First-principles data

crystal  space group  theory  remark  excess enthalpy over a mechanical mixture of I4/mmm Y₂BiO₂ and I4/mmm Y₂AsO₂ [meV atom⁻¹]
Y₄BiAsO₄  #65  MACE-MPA-0 (machine-learned potential)  doubtful: the cell and its end members may not have kept one structure  16.57